We ran AM05 on NbCo2B4 (space group Immm) and found that its calculated energy gap is 0.0 eV. We ran PBEsol+SOC on Pd3NiAu2 (space group P4/mmm) (↑↓↑↓ spin stacking of (001) planes) and found that its magnetization M is 0.0 μB per atom.